First-principles data

## Zn8S5Se3 (space group P3m1), +2% biaxial strain in the (0001) plane
PBEsol results
elastic strain energy: 6.773 meV/atom
avg. in-plane stress (+ = tension): 2.758 GPa

## CoF3 (space group R-3c), +5.4% shear strain between [11-20] and [0001]
MACE-MPA-0 (machine-learned potential) results
elastic strain energy: 5.224 meV/atom
tangential stress: 2.261 GPa

## InAl3Sb4 (space group Amm2), -1% uniaxial strain along [001]
PET-OMAD-S (machine-learned potential) results
elastic strain energy: 0.452 meV/atom
σ (uniaxial, tension positive): -0.480 GPa

## Ge2ZrTiO8 (space group P2, #3), (001)-plane biaxial strain: -0.75%
rigid-ion Morse (force field) results
elastic strain energy: 1.421 meV/atom
avg. in-plane stress (+ = tension): -2.606 GPa

## AgAl (space group P-6m2, #187), +1.6% uniaxial deformation along [0001]
PBEsol results
remark: doubtful
elastic strain energy: 1.935 meV/atom

## Hg2Zn2S3Te (space group P3m1, #156), [1-100], [0001] shear strain component = +2.25%
PET-OMAD-S (machine-learned potential) results
elastic strain energy: 0.702 meV/atom
tangential stress: 0.403 GPa

## orthorhombic perovskite BaTiO3, (010)-plane biaxial strain: +1%
PET-OMAD-S+D3(BJ) (machine-learned potential) results
elastic strain energy: 2.611 meV/atom
avg. in-plane stress (+ = tension): 3.267 GPa

## Fe2PtPd3Ni2 (space group Pmm2, #25), +1.6% biaxial strain in (001), no Poisson relaxation
SevenNet-l3i5 (machine-learned potential) results
elastic strain energy: 8.344 meV/atom
avg. in-plane stress (+ = tension): 6.028 GPa